DFT results

Formula & System & Theory & Remark & Isotropic ²⁹Si hyperfine coupling a [MHz] & Axial ²⁹Si hyperfine coupling b (A∥ = a + 2b) [MHz] \\
\hline
Si & Cu_i-Zn_Si complex, charge 0, spin 1/2, about Cs symmetry, nucleus: Si with 4 Si at 2.36 to 2.37 Å, 2.36 Å from the atom with the most spin, mean of 2 alike & HSE & the isotropic part lacks core polarization & -6.37 & -4.20 \\